r2SCAN predicts that B4NP2As [Pm, #6] has a d_avg (B site to first-shell neighbours) of 1.872 Å.
r2SCAN predicts that In2B5N4As3 [Cm, #8] has a d_avg (B site to first-shell neighbours) of 1.576 Å.